## β-Si3N4(0001) with 6.0 NH2 and 6.0 NH per nm², surface N atom (bonded to 2 H and Si, and to Ga of the adsorbate; donating an H bond to N; level with the adsorbate-free surface's top heavy atom) beside the adsorbed product of the step N-H* + GaEt3 → N-GaEt2* + C2H6, coverage 0.67 per nm²
PBEsol ΔSCF on r²SCAN+rVV10 geometries results
remark: its lab check passed, but had no case like this; the product may have lower forms
N 1s BE (vs. E_vac of the adsorbate-free surface, one-point calibration to experiment): 402.75 eV
ΔBE(N 1s) vs. the substrate peak: 2.20 eV

## α-cristobalite SiO2(101) with 4.9 single silanols per nm², N atom (in C4H12N2Si; bonded to 2 C and Si; accepting an H bond from O) of the adsorbed product of the step O-SiH(NMe2)2* + H → O-Si(NMe2)2* + H2 (earlier: SiH(NMe2)3 binds at O-H and loses NMe2 as HNMe2), coverage 0.61 per nm²
HSE06 ΔSCF on r²SCAN+rVV10 geometries results
remark: its lab check passed, but had no case like this; the product may have lower forms
N 1s BE (vs. E_vac of the adsorbate-free surface, one-point calibration to experiment): 404.47 eV